Formula; System; Functional; Remark; Result
baddeleyite (ZrO2); C in an interstitial position, spin-polarized, total moment 0 μB at charge state 0 and 1 μB at charge state -1, not the lowest-energy structure but a metastable one at charge state 0; HSE06; "one charge is never the lowest (negative U); the host also self-traps holes; such values missed their lab check"; emission FWHM at 0 K for hole capture in charge state -1 0.60 eV
hexagonal La2O3; vanadium at the La position, M_tot = 1 μ_B at q = +1, M_tot = 2 μ_B at q = 0; DD-r²SCAN; such values missed their lab check; FWHM at 0 K of the luminescence from electron capture by a centre of charge +1 0.61 eV